DFT results

| Formula | Symmetry | Case | Functional | Remark | Result |
|---|---|---|---|---|---|
| (V_N + H) near the interface of polar-oriented Al0.25Ga0.75N with overlying Si3N4 | - | depth 1.4 Å in Al0.25Ga0.75N from interface 1 between metal-polar (0001) Al0.25Ga0.75N and Si3N4 | HISS | one site in one model; shallow levels aren't counted; the passivant doesn't stay bonded at the defect; its depth differs with its charge | equilibrium charge state with EF = E_VBM of Al0.25Ga0.75N 4 e; thermodynamically stable charge state at EF = E_CBM in Al0.25Ga0.75N 0.00 e |
| α-cristobalite SiO2(101) surface with 4.9 single silanol groups per nm² | - | band of the Si-O stretch of OH bonded to Si (mixed with the bend of OH bonded to Si; motion of the slab's own bonds; the lower in wavenumber of 2 such; one mode per cell) at the reacting site before the step O-Hf(C5H5)2Cl* + H2O → O-Hf(C5H5)2(OH)* + HCl (earlier: HfCp2Cl2 binds at O-H and loses Cl as HCl), 1.6 nm² supercell | r²SCAN+rVV10 | - | average length of the bonds undergoing the stretching vibration 1.627 Å; axial component of the bond's Cartesian interatomic force constant 26.7 eV/Å²; participation of the named motion in the band 45 % |
| a-InZnO (In:Zn = 1:2) | - | Zn atom (bonded to 5 O; to 4 O without the defect; 3.67 Å from the defect) at an O vacancy holding one H (charge -1; as H on metal; the missing O was bonded to 4 Zn; nearest metals Zn at 1.7 Å, Zn at 1.8 Å, Zn at 2.3 Å, Zn at 3.2 Å and Zn at 3.4 Å) | DFT (r2SCAN) | not checked against measurements; a learned potential made the glass; it may ionize in a larger cell; metals trap two of the electrons, and in HSE06 such forms are almost never as stable as charge +1; includes a lasting rearrangement of the glass; without the cell's charged background, about 0.2 eV higher per unit of positive charge; with the core hole its sign may differ | Zn 1s binding energy shift without final-state effects, relative to the Zn average in the defect-free film -0.24 eV; initial-state Zn 1s core-level shift (CLS) from the same atom's binding energy in the pristine structure 0.09 eV |
| monoclinic HfO2 | P21/c | Si on Hf's site next to W on Hf's site, charge 0, spin 1, about C1 symmetry, nucleus: Hf with 7 O at 2.03 to 2.30 Å, 3.32 Å from the atom with the most spin | DD-PBE0 on HSE06 geometries | - | ∫(ρ↑ − ρ↓) dV over the atom's Voronoi cell 0.004 electrons |
| a-InGaO (In:Ga = 1:2) | - | O atom (neighbours Ga at 1.82 Å (which has 4 O), In at 2.21 Å (7 O), In at 2.22 Å (5 O); 2.97 Å from the defect) at an O vacancy (charge 0; the missing O was bonded to 1 In and 2 Ga; nearest metals In at 1.7 Å, Ga at 1.8 Å, Ga at 2.8 Å, Ga at 3.1 Å and In at 3.3 Å), broadened by 1 eV, energy scale aligned to the experimental peak of ZnO | r²SCAN with half a core hole | such values missed their lab check; a learned potential made the glass; includes a lasting rearrangement of the glass | O K-edge absorption threshold (taken at a cross-section of 0.25 Mb) 531.61 eV; intensity-weighted mean energy of the O K-edge absorption (528–548 eV) 538.64 eV; X-ray absorption peak energy Ep (O K edge, 1st of 6 peaks) 533.3 eV; O K-edge absorption peak energy (2nd of 6 peaks) 535.1 eV; oxygen K-edge NEXAFS peak position (3rd peak out of 6) 536.9 eV; O K-edge XAS peak position (4th of 6 peaks) 540.0 eV |
| added chlorine atom in amorphous Ti35Al15N50 | - | averaged over structural models | DFT (r2SCAN) | not checked against measurements; the glass itself settled at a site, which makes this unsure; a cell of the glass isn't fully settled; a most stable site has a host atom moved to another place, and a lower one may have been missed; a site's energy may be too low, if the glass itself settled; a learned potential made the glass | ΔE_ZPE for the solution energy at the most stable site from Cl2(g) 0.03 eV |
| Ba- and W-codoped o-Hf0.5Zr0.5O2 (Pca2₁), Ba at 6.25% and W at 6.25% of the cation sublattice | - | mechanically free, single Hf14Zr14Ba2W2O64 SQS, monodomain, long axis as 1, polarization as 3, sign of P taken from the fluorite reference | r²SCAN+rVV10 | - | clamped-ion contribution to the piezoelectric constant e33 0.59 C/m²; internal-strain term of e33 -2.93 C/m²; clamped-ion component C33 of the elastic tensor 428 GPa |
| RhAl | Pm-3m | randomly placed Cl atoms on Rh sites, 11.8 per 100 lattice sites, or 24% of the Rh sites | LDA on PBEsol geometries | the lattice partly rebuilt itself on relaxing; a cell changed shape, which a film might not allow; not fully relaxed | DOS at EF 0.26 states/(eV atom) |
| AlN (aluminum nitride) | - | O in an interstitial position, +1 charge state with 1 unpaired e⁻ | r²SCAN + T-matrix | not checked against measurements; the defect's scattering is probably a little low; a charged defect's resonance can depend on the cell's size; leaves out scattering by the defect's spin or reorientation | lowest resonant phonon-scattering frequency, sharp or broad, from the scattering phase shifts 5.7 THz |
| V_P near the interface of Al2O3 with the In-terminated (001) face of InP | - | 4.9 Å into the InP from interface 2, the lower cation-terminated (001) face of InP against Al2O3, at a site bonded to 4 In | hybrid DFT (HSE06) | one site in one model | total spin magnetisation in charge state +1 0.00 μ_B; shortest In-In distance across the vacancy in charge state +1 3.32 Å |
| reaction CoCp2* → Co(cyclo[CCHCHCHCH])(Cp)* + H* on Co/Si-terminated CoSi(100) precovered with 1.9 (Cp) per nm² | - | 1.56 nm² surface supercell | rev-vdW-DF2 | this method missed its lab check on clean surfaces' barriers; any barrier to entering the layer is left out | apparent activation barrier, referenced to the gas-phase reactant -1.19 eV |
| wurtzite AlN(0001) film sandwiched between two Pt(111) electrodes under short-circuit boundary conditions | - | 8 cation planes thick, fcc Pt strained to fit the film, abrupt single-domain model, with 1/3 N added for each outermost cation at its top interface, polarized toward the top interface, planes counted from the interface that the polarization points away from | r²SCAN+rVV10 | not checked against measurements; an electrode reconstructed | layer-resolved density of states at EF for cation layer 1 0.0068 per eV per cation; layer-resolved density of states at EF for cation layer 2 0.0012 per eV per cation; layer-resolved density of states at EF for cation layer 3 0.00014 per eV per cation; layer-resolved density of states at EF for cation layer 4 1.7e-05 per eV per cation; layer-resolved density of states at EF for cation layer 5 2.5e-05 per eV per cation; layer-resolved density of states at EF for cation layer 6 0.00019 per eV per cation |
| CuAu-ordered Ga0.5Al0.5As | P-4m2, No. 115 | Rh on the Al site, atomically ordered alloy | DFT (r2SCAN) | the spin is unsure | local magnetic moment on the Rh atom in charge state -2, within its PAW sphere 1.01 μ_B |
| sapphire (alumina) | - | Ir on the Al site, charge -3, spin 1/2, about C1 symmetry, nucleus: O with 3 Al at 1.80 to 1.87 Å and 1 Ir at 2.25 Å, 2.25 Å from the atom with the most spin | DD-PBE0 on HSE06 geometries | this charge is never the stable one | ¹⁷O hyperfine coupling (Axx + Ayy + Azz)/3 -80.6 MHz; electron–nuclear dipolar coupling constant T for ¹⁷O (A∥ = A_iso + 2T) -14.6 MHz; ∫(ρ↑ − ρ↓) dV over the atom's Voronoi cell 0.086 electrons |
| amorphous In-Ga oxide (In:Ga = 1:1) | - | Ga atom (bonded to 4 O at 1.83 to 1.90 Å), defect-free, quenched sample 8 | DFT (r2SCAN) | such values missed their lab check; a learned potential made the glass; the sign means little, as η is near 1 | ⁷¹Ga NMR quadrupolar coupling parameter C_Q -9.4 MHz; electric field gradient asymmetry parameter 0.94 |
| interstitial O near the interface of amorphous HfO2 on amorphous In3GaZn2O8 | - | 1.0 Å into the amorphous HfO2 from interface 1, bonded to 2 Hf + 1 O + 1 Zn at charge +2, bonded to 1 Hf + 1 In + 1 Zn at charge -2 | DFT (r2SCAN) | one site in one model; the same calculation in HSE06 missed its lab check | ε(0/-2) − E_VBM, a-In3GaZn2O8 0.63 eV |